Calculated properties

PBEsol gives Ni6CoMn (P4/mmm, No. 123) (ε_[001] = +2%, uniaxial) a mean atomic volume of 11 A^3/atom.